{"compound": "Al0.75Sc0.25N (wurtzite), Gd content 8.33% of cation sites", "system": "no applied stress, one quasirandom Al32Sc12Gd4N48 supercell, single-domain homogeneous reversal by way of the h-BN-type structure", "method": "HSE06 on r2SCAN+rVV10 geometries", "remark": "not checked against measurements", "polarization switching barrier [meV per formula unit]": 138.4}
{"compound": "polar Pca2₁ orthorhombic HfO2", "system": "(111) film, equibiaxial strain +1%, lowest known unconstrained path from this search for polarization switching in 32 f.u.", "method": "LDA", "remark": "not checked against measurements", "polarization switching barrier [meV per formula unit]": 59.1}
{"compound": "AlN (wurtzite), Gd content 8.33% of cation sites", "system": "(0001) thin film, +1% epitaxial strain, one Al44Gd4N48 SQS supercell, lowest unconstrained path found for ferroelectric switching of 48 f.u.", "method": "r2SCAN+rVV10", "remark": "not checked against measurements", "polarization switching barrier [meV per formula unit]": 68.5}
{"compound": "polar o-HfO2 co-doped with cation-site Y (3.12%) and anion-site F (1.56%)", "system": "stress-free, one Hf31YO63F SQS, homogeneous ferroelectric reversal along the tetragonal-mediated path", "method": "r2SCAN+rVV10", "remark": "not checked against measurements", "polarization switching barrier [meV per formula unit]": 82.9, "total energy change on polarization reversal with the dopant configuration frozen [meV per formula unit]": 3.2, "Ps = ΔP/2 along the c axis [μC/cm²]": 52.0}
{"compound": "polar orthorhombic HfO2 (space group Pca2_1) with 3.12% of the cations replaced by La and 3.12% by Ta", "system": "stress-free boundary conditions, one quasirandom Hf30LaTaO64 simulation cell, whole-cell polarization switching that swaps polar and spacer layers", "method": "r2SCAN+rVV10", "remark": "not checked against measurements; another path to the same state is lower", "polarization switching barrier [meV per formula unit]": 79.0}
{"compound": "polar orthorhombic ZrO2 (space group 29) with a cation-site Te fraction of 6.25%", "system": "zero stress, single Zr30Te2O64 SQS, lowest-energy unconstrained switching path found, 32 f.u. reversed", "method": "r2SCAN+rVV10", "remark": "not checked against measurements", "polarization switching barrier [meV per formula unit]": 49.4}
{"compound": "GaN (wurtzite), B content 4.17% of cation sites", "system": "biaxially strained (+1%) (0001) film, single Ga46B2N48 SQS, coherent polarization reversal through the layered hexagonal phase", "method": "r²SCAN", "remark": "not checked against measurements", "polarization switching barrier [meV per formula unit]": 488.4, "total energy change on polarization reversal with the dopant configuration frozen [meV per formula unit]": 0.0}
{"compound": "polar orthorhombic (Pca21) ZrO2", "system": "(001) film at 0% biaxial strain, uniform polarization reversal with oxygen crossing the cation planes, through Pbcm", "method": "HSE06 on r2SCAN+rVV10 geometries", "remark": "not checked against measurements", "polarization switching barrier [meV per formula unit]": 166.8}
{"compound": "polar orthorhombic HfO2 (space group Pca2_1) with 12.5% of the cations replaced by Sc and 12.5% by Nb", "system": "stress-free, one Hf24Sc4Nb4O64 SQS, homogeneous ferroelectric reversal along the tetragonal-mediated path", "method": "GGA-PBEsol", "remark": "not checked against measurements", "polarization switching barrier [meV per formula unit]": 71.2, "total energy change on polarization reversal with the dopant configuration frozen [meV per formula unit]": -0.7, "Ps = ΔP/2 along the c axis [μC/cm²]": 55.7}
{"compound": "wurtzite GaN with Mg on 25% of the cation sites and Si on 25% of the cation sites", "system": "stress-free, one quasi-random Ga24Mg12Si12N48 cell, uniform polarization reversal through the layered hexagonal structure", "method": "r²SCAN", "remark": "not checked against measurements", "polarization switching barrier [meV per formula unit]": 414.6, "total energy change on polarization reversal with the dopant configuration frozen [meV per formula unit]": 18.8, "Ps = ΔP/2 along the c axis [μC/cm²]": 133.2}
{"compound": "wz-AlN:Mg,Ti with 8.33% Mg and 8.33% Ti as percentages of all cation sites", "system": "biaxially strained (0%) (0001) film, single Al40Mg4Ti4N48 SQS, coherent polarization reversal through the layered hexagonal phase", "method": "GGA-PBEsol", "remark": "not checked against measurements", "polarization switching barrier [meV per formula unit]": 283.1, "total energy change on polarization reversal with the dopant configuration frozen [meV per formula unit]": 5.4, "Ps = ΔP/2 along the c axis [μC/cm²]": 127.7}
{"compound": "wurtzite GaN with In on 33.3% of the cation sites", "system": "(0001) film at +1% biaxial strain, one quasi-random Ga32In16N48 cell, lowest unconstrained path found for polarization reversal in 48 formula units", "method": "GGA-PBEsol", "remark": "not checked against measurements", "polarization switching barrier [meV per formula unit]": 97.2}
{"compound": "AlN (wurtzite), Dy content 16.7% of cation sites", "system": "no applied stress, one quasirandom Al40Dy8N48 supercell, single-domain homogeneous reversal by way of the h-BN-type structure", "method": "GGA-PBEsol", "remark": "not checked against measurements", "polarization switching barrier [meV per formula unit]": 203.9, "total energy change on polarization reversal with the dopant configuration frozen [meV per formula unit]": 4.9, "Ps = ΔP/2 along the c axis [μC/cm²]": 119.9}
{"compound": "polar orthorhombic HfO2 (space group Pca2_1) with 6.25% of the cations replaced by Y and 6.25% by Ta", "system": "stress-free boundary conditions, one quasirandom Hf28Y2Ta2O64 simulation cell, whole-cell polarization switching that swaps polar and spacer layers", "method": "GGA-PBEsol", "remark": "not checked against measurements; another path to the same state is lower", "polarization switching barrier [meV per formula unit]": 79.4}
{"compound": "wz-AlN:Zn,Ti with 4.17% Zn and 4.17% Ti as percentages of all cation sites", "system": "no applied stress, one quasirandom Al44Zn2Ti2N48 supercell, single-domain homogeneous reversal by way of the h-BN-type structure", "method": "r²SCAN", "remark": "not checked against measurements", "polarization switching barrier [meV per formula unit]": 214.4, "total energy change on polarization reversal with the dopant configuration frozen [meV per formula unit]": 2.0, "Ps = ΔP/2 along the c axis [μC/cm²]": 133.1}
{"compound": "polar orthorhombic ZrO2 (space group 29) with a cation-site Ge fraction of 6.25%", "system": "(001)-oriented film at -2% epitaxial strain, biaxial, one Zr30Ge2O64 special quasirandom structure, uniform switching through the Pbcm phase, oxygen ions passing through the cation planes", "method": "HSE06 on r2SCAN+rVV10 geometries", "remark": "not checked against measurements", "polarization switching barrier [meV per formula unit]": 155.8}
{"compound": "polar orthorhombic (Pca21) ZrO2 with Sr on 3.12% of the cation sites and compensating vacancies on 1.56% of the O sites", "system": "(001) film at +2% biaxial strain, one quasi-random Zr31SrO63 cell, lowest unconstrained path found for polarization reversal in 32 formula units", "method": "r2SCAN+rVV10", "remark": "not checked against measurements; the path passes a structure below both polar states; its saddle is one of uniform reversal", "polarization switching barrier [meV per formula unit]": 19.6}
{"compound": "Al0.75Sc0.25N (wurtzite), Y content 2.08% of cation sites", "system": "zero stress, single Al35Sc12YN48 SQS, lowest-energy unconstrained switching path found, 48 f.u. reversed", "method": "r2SCAN+rVV10", "remark": "not checked against measurements", "polarization switching barrier [meV per formula unit]": 73.8}
{"compound": "polar Pca2₁ orthorhombic Hf0.5Zr0.5O2", "system": "(111)-oriented film at +3% epitaxial strain, biaxial, one Hf16Zr16O64 special quasirandom structure, uniform switching through the Pbcm phase, oxygen ions passing through the cation planes", "method": "r²SCAN", "remark": "not checked against measurements", "polarization switching barrier [meV per formula unit]": 189.8, "Ps = ΔP/2 along the c axis [μC/cm²]": 77.0}
{"compound": "polar orthorhombic Hf0.25Zr0.75O2 (space group 29) with a cation-site Ce fraction of 3.12%", "system": "stress-free, one Zr24Hf7CeO64 SQS, homogeneous ferroelectric reversal along the tetragonal-mediated path", "method": "r2SCAN+rVV10", "remark": "not checked against measurements", "polarization switching barrier [meV per formula unit]": 44.9, "total energy change on polarization reversal with the dopant configuration frozen [meV per formula unit]": -0.1, "Ps = ΔP/2 along the c axis [μC/cm²]": 52.6}
{"compound": "polar orthorhombic (Pca21) HfO2 with Mn on 3.12% of the cation sites and compensating vacancies on 1.56% of the O sites", "system": "stress-free, one quasi-random Hf31MnO63 cell, uniform polarization reversal with oxygen crossing the cation planes, through Pbcm", "method": "LDA", "remark": "not checked against measurements", "polarization switching barrier [meV per formula unit]": 158.3, "total energy change on polarization reversal with the dopant configuration frozen [meV per formula unit]": 0.0, "Ps = ΔP/2 along the c axis [μC/cm²]": 66.2}
{"compound": "polar orthorhombic HfO2 (space group Pca2_1) with 3.12% of the cations replaced by Lu and 3.12% by Nb", "system": "stress-free, one Hf30LuNbO64 SQS, homogeneous ferroelectric reversal along the tetragonal-mediated path", "method": "HSE06 on r2SCAN+rVV10 geometries", "remark": "not checked against measurements", "polarization switching barrier [meV per formula unit]": 70.9}
{"compound": "polar orthorhombic (Pca21) ZrO2 with Ti on 6.25% of the cation sites", "system": "(001) film at +2% biaxial strain, one quasi-random Zr30Ti2O64 cell, uniform polarization reversal with oxygen crossing the cation planes, through Pbcm", "method": "r²SCAN", "remark": "not checked against measurements", "polarization switching barrier [meV per formula unit]": 164.3, "total energy change on polarization reversal with the dopant configuration frozen [meV per formula unit]": 0.2, "Ps = ΔP/2 along the c axis [μC/cm²]": 78.0}
{"compound": "Pca2₁ Hf0.5Zr0.5O2 with 12.5% Y on cation sites, compensated by vacancies on 3.12% of O sites", "system": "zero stress, single Hf14Zr14Y4O62 SQS, lowest-energy unconstrained switching path found, 32 f.u. reversed", "method": "r²SCAN", "remark": "not checked against measurements", "polarization switching barrier [meV per formula unit]": 66.1}
{"compound": "wurtzite Ga0.75Sc0.25N with Gd on 16.7% of the cation sites", "system": "stress-free, one quasi-random Ga28Sc12Gd8N48 cell, lowest unconstrained path found for polarization reversal in 48 formula units", "method": "LDA", "remark": "not checked against measurements", "polarization switching barrier [meV per formula unit]": 58.5}
{"compound": "orthorhombic Pca2_1 ZrO2 with Gd and Ga on 3.12% and 3.12% of the cation sites and compensating V_O on 1.56% of the O sites", "system": "stress-free, one Zr30GdGaO63 SQS, homogeneous ferroelectric reversal along the tetragonal-mediated path", "method": "HSE06 on r2SCAN+rVV10 geometries", "remark": "not checked against measurements", "polarization switching barrier [meV per formula unit]": 21.7}
{"compound": "Pca2₁ ZrO2 with 3.12% Zn on cation sites, compensated by vacancies on 1.56% of O sites", "system": "stress-free, one Zr31ZnO63 SQS, homogeneous ferroelectric reversal along the tetragonal-mediated path", "method": "r²SCAN", "remark": "not checked against measurements", "polarization switching barrier [meV per formula unit]": 28.7, "total energy change on polarization reversal with the dopant configuration frozen [meV per formula unit]": 8.0, "Ps = ΔP/2 along the c axis [μC/cm²]": 47.1}
{"compound": "orthorhombic Pca2_1 HfO2 with La and Gd on 3.12% and 3.12% of the cation sites and compensating V_O on 1.56% of the O sites", "system": "0 GPa, one Hf30LaGdO63 quasirandom supercell, spatially uniform +P to −P switching, cross-plane oxygen motion through Pbcm", "method": "GGA-PBEsol", "remark": "not checked against measurements", "polarization switching barrier [meV per formula unit]": 152.5, "total energy change on polarization reversal with the dopant configuration frozen [meV per formula unit]": -3.9, "Ps = ΔP/2 along the c axis [μC/cm²]": 66.3}
{"compound": "polar orthorhombic (Pca21) ZrO2 with Ce on 6.25% of the cation sites", "system": "(111) film at +2% biaxial strain, one quasi-random Zr30Ce2O64 cell, lowest unconstrained path found for polarization reversal in 32 formula units", "method": "HSE06 on r2SCAN+rVV10 geometries", "remark": "not checked against measurements", "polarization switching barrier [meV per formula unit]": 15.0}
{"compound": "wz-AlN:Mg,Ta with 16.7% Mg and 8.33% Ta as percentages of all cation sites", "system": "(0001) thin film, -2% epitaxial strain, one Al36Mg8Ta4N48 SQS supercell, lowest unconstrained path found for ferroelectric switching of 48 f.u.", "method": "r2SCAN+rVV10", "remark": "not checked against measurements", "polarization switching barrier [meV per formula unit]": 89.8}
{"compound": "orthorhombic Pca2_1 ZrO2 with La and Ge on 6.25% and 3.12% of the cation sites and compensating V_O on 1.56% of the O sites", "system": "stress-free boundary conditions, one quasirandom Zr29La2GeO63 simulation cell, whole-cell polarization switching that swaps polar and spacer layers", "method": "r²SCAN", "remark": "not checked against measurements; includes an atom's hop to another site", "polarization switching barrier [meV per formula unit]": 24.3, "total energy change on polarization reversal with the dopant configuration frozen [meV per formula unit]": 18.2, "Ps = ΔP/2 along the c axis [μC/cm²]": 39.5}
{"compound": "orthorhombic Pca2_1 ZrO2 with La and Ce on 6.25% and 3.12% of the cation sites and compensating V_O on 1.56% of the O sites", "system": "stress-free, one Zr29La2CeO63 SQS, homogeneous ferroelectric reversal along the tetragonal-mediated path", "method": "GGA-PBEsol", "remark": "not checked against measurements", "polarization switching barrier [meV per formula unit]": 31.7, "total energy change on polarization reversal with the dopant configuration frozen [meV per formula unit]": 27.1, "Ps = ΔP/2 along the c axis [μC/cm²]": 44.7}